DFT results

Calculations on ZnPt3O7 (R-3, #148) with hybrid DFT (HSE06) yield an E_f of -0.66 eV per atom.
Calculations on VWReSe3S3 (P6_3, #173) with r²SCAN+rVV10 yield an E_f of -0.78 eV per atom.
With r²SCAN+D4, we obtain for ScSb3Te6 (R-3m) an E_f of -0.45 eV per atom.
With DFT-PBEsol, we obtain for PrAu3In2 (P-3m1, #164) an E_f of -0.51 eV per atom.
With hybrid DFT (HSE06), we obtain for Cs2Hf3O6(O2) (C2/m, #12) an E_f of -2.83 eV per atom.
With DFT (r2SCAN), we obtain for LiSbSe2 (Fd-3m, #227) an E_f of -0.70 eV per atom.
As measured, GeTe (R3m) has a formation enthalpy of -32.64 kJ/mol (298 K). Calculations on rhombohedral germanium telluride with hybrid DFT (HSE06) yield an E_f of -0.05 eV per atom.
With DFT (r2SCAN), we obtain for SnGe2O6 (Pbcn, #60) an E_f of -1.80 eV per atom.
With DFT (r2SCAN), we obtain for LiScIrSb (F-43m, #216) an E_f of -0.88 eV per atom.
Calculations on Y2Au6Cd (I4/mmm, #139) with DFT-PBEsol yield an E_f of -0.61 eV per atom.
Calculations on Sc5GeTe5 (C2/m, #12) with r²SCAN+rVV10 yield an E_f of -1.35 eV per atom.
Calculations on AgPa3N4S2 (R3m, #160) with DFT (r2SCAN) yield an E_f of -1.79 eV per atom.